First-principles data

pristine RuAl (110) facet, Ru atom (in O3Ru; bonded to 3 O, and to 2 Ru of the surface) of reacted RuO4 (split into O2Ru (on Al and Ru) and 2 × O (on Al and Ru)), coverage 1.00 per nm² by r²SCAN ΔSCF on r²SCAN+rVV10 geometries (remark: its lab check passed, but had no case like this; its calibration, in a metal, may not carry over; other products may be lower; less sure for a transition metal in a compound) -> core-level Ru 3d5/2 binding energy (from the Fermi level, calibrated to one measured line) 280.94 eV
clean Ru(0001) surface, surface Ru atom (bonded to H and 9 Ru, and to C of the adsorbate; level with the adsorbate-free surface's top heavy atom; one of 2 alike) beside intact adsorbed MgCp2, coverage 0.99 per nm² by r²SCAN ΔSCF on r²SCAN+rVV10 geometries (remark: its lab check passed, but had no case like this; partly dissociated, with a bond stretched by over 18%) -> core-level Ru 3d5/2 binding energy (from the Fermi level, calibrated to one measured line) 279.71 eV, core-level Ru 3d5/2 binding-energy shift (relative to the substrate's own line) -0.28 eV, initial-state part of the Ru 3d5/2 shift (relative to the substrate's own line) -0.26 eV, final-state (screening) part of the Ru 3d5/2 shift (relative to the substrate's own line) -0.02 eV